Calculated properties

r²SCAN predicts that Co replacing Ni at a (011) twin boundary in NiSi (MnP-type) (boundary loaded with 3.01 solute atoms per nm²) (remark: the solute's site lies off the boundary plane) has a nearest-neighbor Co-Si distance (shortest) of 2.22 angstrom, a nearest-neighbor Co-Ni distance (shortest) of 2.60 angstrom, a net atomic charge of the Co solute from Bader analysis of -0.71 e and a Δδn (normal expansion, relative to clean GB) of -0.05 angstrom.
r²SCAN gives an O atom (neighbours Zn at 2.12 Å (which has 4 O), In at 2.12 Å (5 O), In at 2.16 Å (3 O), Zn at 2.27 Å (4 O); 2.98 Å from the defect) at an O vacancy holding one H (charge 0; as H on metal; the missing O was bonded to 1 In, 1 Ga and 1 Zn; nearest metals In at 1.5 Å, Ga at 1.8 Å, Zn at 2.2 Å, Zn at 3.4 Å and Zn at 3.5 Å) in low-density a-InGaZnO4 (ρ = 5.24 g/cm³) (remark: a learned potential made the glass; this form is never the stable one in HSE06) a s-orbital spin population in the atom's PAW sphere of 0.006 electrons and a p-projected spin density integrated over the atomic PAW sphere of 0.037 electrons.
RPBE at r²SCAN's lattice predicts that a S substitutional on O in monoclinic ZrO2 (net charge +2, oxygen site of coordination number 3, defect symmetry C1) has a bond length r(S–O) in the defect centre of 1.725 angstrom.
r²SCAN predicts that Ir hopping between interstitial positions in HfC (Fm-3m) has a Bader charge on Ir at the saddle point of -0.45 e, a local magnetic moment on Ir in the transition state of 0 μ_B, a relaxation volume at the saddle point of 26.6 Å3, a minimum Ir-C distance at the transition state of 1.94 angstrom and a minimum Ir-Hf distance at the transition state of 2.20 angstrom.
harmonic transition-state theory on rev-vdW-DF2 gives the reaction Ru(CH2CHCH2)2(cod)* → Ru(cyclo[CCH2CH2CHCHCH2CH2CH])(CH2CHCH2)2* + H* on Ru(0001) precovered with 7.5 O per nm² (1.59 nm² cell, cod: 1,5-cyclooctadiene) (remark: this method missed its lab check on clean surfaces' barriers; the barrier may be too high, as the path starts above the reactants' lowest state; may be too fast, as any rise to the separated fragments isn't counted) a lg(k_fwd/s⁻¹) at 200 °C of -0.1, a lg(k_fwd/s⁻¹) at 300 °C of 2.1 and a lg(k_fwd/s⁻¹) at 400 °C of 3.7.
rev-vdW-DF2 predicts that the reaction Rh(EtCp)(chd)* → Rh(cyclo[C(CHCH3)CHCHCHCH])(chd)* + H* on Rh(211) precovered with 7.3 CO per nm² (1.78 nm² cell, chd: 1,3-cyclohexadiene) has a C-H separation at the saddle point for the dissociating bond of 1.61 angstrom, an absolute value of the transition-state imaginary frequency, frozen slab of 503 cm^-1, a q_ads(TS), net Bader charge of 0.77 e and a ZPVE correction to the forward barrier height of -0.15 eV.
r²SCAN on r²SCAN+rVV10 geometries predicts that a Cl atom (bonded to 3 Ta of the surface) of reacted ClF3 (split into Cl (on Ta) and 3 × F (on Ta)) on adsorbate-free Ta(110) (adsorption density 0.81 nm⁻²) (remark: other products may be lower) has a Bader atomic charge q(Cl) in the electronic ground state of -0.70 e, a net Bader charge of the core-ionized chlorine atom, core-hole charge included of -0.14 e and a screening electrons gained by the adsorbate with the core hole (Bader count, which overstates charge transfer) of 0.47.
r²SCAN gives a Zn atom (neighbours O at 1.94, 2.02, 2.05 and 2.23 Å; H at 1.66 Å; nearest metal In at 2.90 Å; 1.66 Å from the defect) at an O vacancy holding two H (charge 0; as two H on metals; the missing O was bonded to 2 In and 1 Zn; nearest metals Zn at 1.8 Å, In at 1.9 Å, In at 2.4 Å, In at 3.1 Å and Zn at 3.6 Å) in amorphous In-Zn oxide (In:Zn = 1:2) (remark: not checked against measurements; a learned potential made the glass; with the core hole its sign may differ) a Zn 1s XPS binding energy shift (initial-state approximation) referenced to the mean of all Zn sites in the defect-free film of 0.29 eV and a Zn 1s binding energy shift in the initial-state approximation, relative to the same atom without the defect of 0.12 eV.
LC-ωPBE-D3(BJ)/SMD//B3LYP-D4 predicts that the aqueous-phase breaking of the Si-H bond of SiH(OH)2-H by the F⁻ ion (associative pathway, 3 additional explicit waters, etchant concentration 1 mol/L) (remark: this method missed its lab check) has a free energy of activation ΔG_act (25 °C, max. rise from reactants or any prior minimum) of 85.4 kJ/mol and a log10(k_Eyring/s⁻¹) per bond at 25 °C with 1 mol/L etchant of -2.2.
HSE06 ΔSCF on r²SCAN+rVV10 geometries predicts that an F atom (in F5W; bonded to W, and to In of the surface; one of 2 alike) of reacted WF6 (split into F5W (on In and O) and F (on In)) on In2O3(111) (bixbyite, clean surface) (adsorption density 0.56 nm⁻²) (remark: its lab check passed, but had no case like this; other products may be lower) has a F 1s BE (vs. E_vac of the adsorbate-free surface, one-point calibration to experiment) of 691.24 eV.
HSE predicts that a dangling bond of Si3≡Si• type near the Si(001)/SiO2 interface (0.7 Å into the Si from interface 2, total charge 0, reaction: Si-F + H2O → Si-OH + HF) (remark: one path at one site in one model; not checked against measurements) has a relative energy of the initial configuration (zero: neutral passivated defect alone + gaseous H2O) of -0.03 eV, an energy at the top of the reaction barrier, taking the isolated uncharged passivated site plus H2O in vacuum as zero of 1.12 eV and a relative energy of the final state (zero = neutral passivated site alone + H2O gas) of 0.19 eV.
r²SCAN predicts that Al-site Ru at the commensurate Al3Sc(111)/TiN(111) heterointerface, Ti-terminated on the TiN side (energetically preferred site, 0.87 nm² of interface per solute atom, 1:4 surface cells matched at 0°, mismatch strain of -3.4% and -3.4% taken up by TiN) (remark: an idealized interface, with no sites tried inside the TiN) has a nearest Al neighbour distance from the Ru solute of 2.74 angstrom, a nearest Sc neighbour distance from the Ru solute of 2.75 angstrom and an atomic volume of the Ru solute (Voronoi) of 16.0 Å3.
r²SCAN ΔSCF on r²SCAN+rVV10 geometries gives an O atom (bonded to O and 2 Hf of the surface) of adsorbed atomic O on bare monoclinic HfO2(001) (coverage 0.95 per nm²) (remark: its lab check passed, but had no case like this; the surface is metastable, as it has a lower form; less sure, as electrons probably drifted into a level that the hole pulls down) an O 1s BE (vs. E_vac of the adsorbate-free surface, one-point calibration to experiment) of 537.83 eV, an O 1s binding energy shift relative to the substrate peak of 1.78 eV and a final-state contribution to the O 1s core-level shift relative to the substrate peak of 0.31 eV.
r²SCAN-D4/SMD//B3LYP-D4 gives the oxidation by aqueous H2O2 of the Si–Si bond in silicon modeled as a SiH(SiH3)2–SiH3 cluster (2 extra explicit H2O, [etchant] = 1 M, multistep oxidation pathway) (remark: this method missed its lab check; the change with temperature is unreliable) a log10(k_Eyring/s⁻¹) per bond at 80 °C with 1 mol/L etchant of -6.3.
HSE06 on r²SCAN geometries predicts that an In atom (bonded to 5 O; to 6 O without the defect; 2.52 Å from the defect) at an O vacancy (charge +2; the missing O was bonded to 2 In and 1 Ga; nearest metals Ga at 2.0 Å, In at 2.0 Å, In at 2.5 Å, In at 3.4 Å and In at 3.4 Å) in a-In-Ga-O (cation ratio In:Ga = 2:1) (remark: such values missed their lab check, which had only other elements; a learned potential made the glass) has a ¹¹⁵In quadrupolar coupling constant C_Q of 300 MHz.
r²SCAN+rVV10 gives the etch step (*Ge)2(*GeH)Ge(OH) + HF(g) → (*Ge)2(*GeH)GeF + H2O(g) (HF replacing OH) on Ge(100)-(2×1), with one OH and one H on each dimer, and every OH on the same side of the row (at the Ge that starts bonded to O at 1.80, Ge at 2.44, Ge at 2.45 and Ge at 2.52 Å, whose 1.80 Å bond breaks, 1.28 nm² cell) a barrier ZPE correction (referenced to the adsorbed initial state) of 0.00 eV, a ZPE(TS) − ZPE(separated reactants) of 0.09 eV, a vibrational zero-point correction to ΔE_ads of the unreacted molecule of 0.09 eV and a change in zero-point energy from isolated reactants to isolated products of 0.02 eV.